When a Ta atom (bonded to 5 F, and to 2 O of the surface) of intact adsorbed TaF5 on hydroxylated monoclinic HfO2(-111) surface (2.3 terminal OH/nm², 2.3 bridging OH/nm²) (at a coverage of 0.76/nm²) is calculated with HSE06 ΔSCF on r2SCAN+rVV10 geometries (remark: its lab check passed, but had no case like this; partly dissociated, with a bond stretched by over 18%; its calibration, in a metal, may not carry over; a bond of the surface opens; less sure for a transition metal in a compound), the BE(Ta 4f7/2) relative to E_vac of the surface prior to adsorption (single-line experimental calibration) is 32.95 eV.
We ran r²SCAN on cubic BN (F-43m) with Sn at 3.12% of the B positions and a dopant density of 2.7 × 10²¹ /cm³ (neutral dopants arranged periodically, fixed undoped r2SCAN cell, without spin-orbit interaction) (remark: not checked against measurements) and found that its Fermi energy measured from the bottom of the conduction band for rigid filling of the undoped host bands with as many electrons is 0.741 eV and its D(E_F) for rigid bands of the pure host at matched electron density is 5.8e+21 per eV per cm³.
When the As–Mn complex (As_{N}–Mn_{Ga}) in wurtzite gallium nitride (space group P63mc) (charge 0, spin 2, about C3v symmetry, nucleus: Ga with 3 N at 1.93 to 1.94 Å and 1 As at 2.30 Å, 3.86 Å from the atom with the most spin, mean of 3 alike) is calculated with HSE, the ⁶⁹Ga quadrupole coupling constant is 8.78 MHz, the quadrupolar asymmetry parameter η_Q is 0.84, the Voronoi spin population of the atom is 0.001 electrons, the atomic s spin population ρ_s (PAW sphere) is 0.002 electrons, the p contribution to the site's PAW-sphere spin magnetisation is 0.004 electrons and the N_d↑ − N_d↓ in the atom's PAW sphere is -0.001 electrons.
When Co on Al's site in wurtzite AlN (space group P63mc) (charge +2, no free-carrier scattering, 1e20 defects/cm³, averaged over directions) is calculated with PBEsol (partly with r2SCAN force constants) + T-matrix and Boltzmann transport (remark: the same calculation in r2SCAN missed its lab check on dopants that give free carriers; the defect's scattering is probably a little low; from a small supercell, whose images affect the defect strongly), the κ_lat at 300 K with the defect modeled as a pure force-constant perturbation is 217 W/m·K.
We ran CCSD(T)//ωB97X-D3(BJ) on the gas-phase dissociation PtCp(OH) → PtCp + OH (remark: not checked against measurements) and found that its bond strength (BDE, 0 K) is 3.96 eV.
We ran GGA-PBEsol on a cluster of 4 Zn atoms on Mo(110) precovered with 0.5 ML of O at threefold sites in a (2×1) pattern (not reacted with the substrate) (remark: the same calculation in r2SCAN+rVV10 missed its lab check; a larger cell may hold a lower, longer shape; rests on an intact structure that is metastable against reacting with the surface; the flat form isn't level) and found that its ΔE(upright or heaped − flat-lying) is 0.29 eV.
When a substitutional K impurity at the Al site (K_{Al}) in indium aluminum arsenide (In3AlAs4) (space group P-43m) (alloy with ordered site occupancies) is calculated with r2SCAN+rVV10 with HSE06 band edges, the q_min (lowest stable charge state) is -2 e.
We ran r2SCAN ΔSCF on an In atom (with a share of the trapped electrons; neighbours O at 2.14, 2.16, 2.33 and 2.48 Å; nearest metal In at 2.90 Å; 4.56 Å from the defect) at interstitial H (charge -1; as a hydroxyl; nearest metals Ga at 2.4 Å, In at 2.4 Å, In at 2.5 Å, In at 2.7 Å and In at 3.5 Å) in amorphous In-Ga mixed oxide with a molar In-to-Ga ratio of 3:1 (remark: not checked against measurements; a learned potential made the glass; metals trap two of the electrons, and in HSE06 such forms are almost never as stable as charge +1; includes a lasting rearrangement of the glass; without the cell's charged background, about 0.2 eV higher per unit of positive charge) and found that its XPS chemical shift ΔE_b of the In 3d level relative to its mean in the defect-free film is -0.14 eV.
We ran HSE on substitutional As on the Si sublattice with added H, near the interface of HfO2/SiO2 on Si0.75Ge0.25(001) with the in-plane lattice constant of Si (3.1 Å below interface 1 on the Si0.75Ge0.25 side, top SiO2/Si0.75Ge0.25(001) interface) (remark: one site in one model; the passivant doesn't stay bonded at the defect; not checked against measurements) and found that its energy of reaction for passivation, with the atomic chemical potential fixed by H2 molecules and E_F at the centre of the Si0.75Ge0.25 band gap (negative if energy is released) is 0.79 eV.
We ran r2SCAN+rVV10 on the reaction Ge2H6(g) → Ge2H5* + H* (dissociative adsorption) at the two atoms of the upper terrace's last dimer (bare Si and bare Si) on clean Si(001)-2×1 with rebonded SB steps (4.73 nm² cell) (remark: the steps were kept buckled, though a level form with spins is lower in some methods) and found that its ΔE_ZPE of the intrinsic activation barrier (adsorbed state → TS) is -0.01 eV, its change in the transition-state energy on including ZPE, versus separated reactants is -0.01 eV, its ΔE_ZPE of adsorption, prior to reaction is 0.00 eV and its zero-point vibrational contribution to the energy of reaction, with the separated reactants as the zero of energy and the product as the final state is 0.04 eV.
We ran r2SCAN ΔSCF on the Ti–O complex (Ti_{Zr}–O_{i}) in m-zirconia (charge +2, atom: Zr with 8 O at 2.08 to 2.69 Å, 2.7 Å from the defect) (remark: such values missed their lab check, which had only other elements) and found that its Zr 3d core-level binding energy shift from the defect-free crystal is 0.36 eV, its initial-state component of the zirconium 3d XPS chemical shift, referenced to the defect-free host is 0.38 eV and its final-state relaxation contribution to the Zr 3d BE shift from the perfect-lattice value is -0.02 eV.
When Zn on W's site in amorphous Ni55W45 (mean over sites) is calculated with RPBE on r2SCAN geometries (remark: the same calculation in r2SCAN missed its lab check; a learned potential made the glass; only 1 site gave a value; sites were chosen for an easy hop of the host's atom), the E_a(vacancy hop) − E_a(W self-hop), from barrier difference minus vacancy binding is -0.88 eV.